Calculated properties

Ga dangling-bond centre with two As and one O neighbours near the interface of Al2O3 and cation-terminated In0.5Ga0.5As(001), 0.5 Å into the In0.5Ga0.5As from interface 2, the lower cation-terminated (001) face of In0.5Ga0.5As against Al2O3, total charge 0, reaction: Ga• + H2S → Ga-SH + H by RPBE (remark: one path at one site in one model; the released atom ends up bonded, not free; the end is hardly a minimum; not checked against measurements) => relative energy of the final state (zero: separated neutral dangling bond and H2S gas molecule) 1.73 eV
silicon dangling bond back-bonded to three silicon atoms near the interface of HfO2 with Si(001), 0.7 Å into the Si from interface 2, the lower (001) face of Si against HfO2, total charge 0, reaction: Si• + H2S → Si-SH + H by HISS (remark: one path at one site in one model; the released atom ends up bonded, not free; not checked against measurements) => relative energy of the final state (zero: separated neutral dangling bond and H2S gas molecule) -0.27 eV